First-principles data

compound  symmetry  functional  result
MgZn2As2  P-3m1  SevenNet-l3i5 (machine-learned potential)  C44 5.50 GPa; Poisson's ratio from the Hill-averaged bulk and shear moduli 0.402; longitudinal wave speed c_L in a polycrystal 3.759 km/s; polycrystalline transverse sound velocity 1.522 km/s; Θ_D (elastic) 189.4 K
Te2As2S  R-3m  PET-OMat-S+D3(BJ) (machine-learned potential)  C44 13.83 GPa; Poisson's ratio from the Hill-averaged bulk and shear moduli 0.275
Mg₃TaRh₄  R-3m  PET-MAD-S 1.6 (machine-learned potential)  C44 75.18 GPa; Poisson's ratio from the Hill-averaged bulk and shear moduli 0.261; longitudinal wave speed c_L in a polycrystal 5.197 km/s; polycrystalline transverse sound velocity 2.954 km/s; Θ_D (elastic) 396.7 K
SrAuZnGa₂  I-4m2  PET-OMAD-S (machine-learned potential)  C44 29.84 GPa; Poisson's ratio from the Hill-averaged bulk and shear moduli 0.307; longitudinal wave speed c_L in a polycrystal 3.569 km/s; polycrystalline transverse sound velocity 1.884 km/s; Θ_D (elastic) 229.8 K